Calculated properties

Rb3CoH6 in Fm-3m (-1.2% biaxial strain in the (111) plane) was studied in r2SCAN meta-GGA, where its m_e* equals 0.73 m_e.

C10H10Cl4N2Pt in C2/m, #12 was studied in r²SCAN+D3(BJ), where its m_e* equals 2.74 m_e.